Calculated properties

PET-OMAD-S+D3(BJ) (machine-learned potential) predicts that In3AlSbP2As (space group Ima2) has an atomic volume of 26.0 Å³ per atom.
DFT-r2SCAN predicts that Ge substituting for Ir in L10 VIr (space group P4/mmm) (1 in 16) has an a-axis lattice constant of 2.721 Å, a length of lattice vector c of 3.686 Å, an average distance from the impurity site to the 12 nearest atoms of 2.721 Å and a ΔV/V (per-atom volumes) of 0.048 %.
MACE-MPA-0+D3(BJ) (machine-learned potential) gives Ti2HfBa3O9 (space group Amm2) an E_f of -3.42 eV/atom.
DFT-HSE06 predicts that B1 calcium telluride has an a-axis lattice constant of 6.381 Å, a density of 4.287 g cm⁻³, a ⟨d_NN⟩ of 3.191 Å and a Te–neighbour distance averaged over the 6 closest atoms of 3.191 Å. As measured, it has a = 6.34 Å (rock-salt, 298 K) and a density of 4.33 g/cm³ (B1).
DFT-r2SCAN gives substitutional magnesium on the bismuth site in Bi4Au2Ba (space group P42/mnm) (Mg doping level: 6.25%) a mean density of states in a window of roughly ±0.4 eV centred on E_F of 0.385 states/eV per atom.
DFT-HSE06 gives a neutral aluminum vacancy defect (site 1 of 2) in ordered CoGa0.25Al0.75 (space group Pmmm) (32-atom simulation cell, with respect to the elemental phases) (remark: doubtful: it includes the strain energy of another functional's geometry) a ΔE_f of 3.33 eV.
HSE12s gives a (100) slab of Al2Y4O (roughly 11 angstroms thick, using the ordered phase's crystallographic axes, outermost yttrium atoms replaced by indium) a calculated band gap of 0.00 eV.
DFT-PBEsol gives a (10-11)-oriented PdCo4 surface (space group P-3m1) (8.8 Å thick) a surface energy γ of 2.41 J/m2.
DFT-HSE06 predicts that a neutral nitrogen interstitial defect in AgPdLa2Ge2 (space group P-6m2) (24-atom simulation cell, with respect to the elemental phases) (remark: doubtful: it includes the strain energy of another functional's geometry) has a ΔE_f of -0.45 eV.
DFT-PBEsol gives a neutral Ba interstitial in Ba2SrCaSe4 (space group P2/m) (32-atom cell) (remark: doubtful) a net magnetic moment of the simulation cell (spin only) of 0.500 Bohr magnetons and a largest local magnetic moment (spin contribution) of 0.052 Bohr magnetons.
SevenNet-0 (machine-learned potential) predicts that a (0001)-oriented Ru3Cr surface (space group P63/mmc) (4.2 Å thick) has a surface energy γ of 2.31 J/m2.
PET-OMat-S (machine-learned potential) predicts that C substituting for N (site 3 of 7) in Y3Sc4N7 (space group Imm2) (1 in 14) has a substitution energy E_sub of 3.60 eV.